First-principles data

HSEsol+SOC run on Cs2GeP2 (Ibam, #72), biaxially strained by -1.2% in the (100) plane (remark: without LO-TO splitting) finished: top zone-centre optical mode = 380 cm^-1
GGA-PBEsol run on ordered Ga0.25Al0.75P0.25As0.75 (Amm2, #38), biaxially strained by +3% in the (001) plane (remark: without LO-TO splitting) finished: top zone-centre optical mode = 390 cm^-1
r²SCAN run on O3PtSr (Imma, #74), biaxially strained by -2% in the (100) plane (remark: without LO-TO splitting) finished: top zone-centre optical mode = 700 cm^-1
GGA-PBEsol run on InAlN2 (P3m1), at 6 GPa (remark: without LO-TO splitting) finished: top zone-centre optical mode = 742 cm^-1
GGA-PBEsol run on AgCl4MgRb (I4mm, #107) (remark: without LO-TO splitting) finished: top zone-centre optical mode = 365 cm^-1
SevenNet-0 (machine-learned potential) run on ordered In0.6Ga0.4P0.8As0.2 (Imm2, #44), -1.5% (001) biaxial strain, out-of-plane dimension fixed (remark: without LO-TO splitting) finished: top zone-centre optical mode = 335 cm^-1
GGA-PBEsol run on Al3As2N (I-4m2, #119) (remark: without LO-TO splitting) finished: top zone-centre optical mode = 486 cm^-1
r²SCAN run on F6InK2Na (I4/m, #87) (remark: without LO-TO splitting) finished: top zone-centre optical mode = 514 cm^-1
r²SCAN run on GaLiSSe (I212121, #24) (remark: without LO-TO splitting) finished: top zone-centre optical mode = 361 cm^-1
DFT-LDA run on C2CoSc (Amm2, #38) (remark: without LO-TO splitting) finished: top zone-centre optical mode = 1387 cm^-1
GGA-PBEsol run on YZr2Al6 (P6/mmm) (remark: without LO-TO splitting) finished: top zone-centre optical mode = 429 cm^-1
r²SCAN run on RbBrF2 (P63/mmc), +2% biaxial strain in the (0001) plane, other dimensions held (remark: without LO-TO splitting) finished: top zone-centre optical mode = 497 cm^-1
r²SCAN run on PbSi4O9 (C2) (remark: without LO-TO splitting) finished: top zone-centre optical mode = 1065 cm^-1
PET-MAD-S 1.6 (machine-learned potential) run on Br6CsLi2Sc (R-3, #148) (remark: without LO-TO splitting) finished: top zone-centre optical mode = 311 cm^-1
PET-OMat-S (machine-learned potential) run on CuGa3Mg2 (Pmm2, #25) (remark: without LO-TO splitting) finished: top zone-centre optical mode = 240 cm^-1
PET-MAD-S 1.6 (machine-learned potential) run on BaSrZn (F-43m, #216) (remark: without LO-TO splitting) finished: top zone-centre optical mode = 94 cm^-1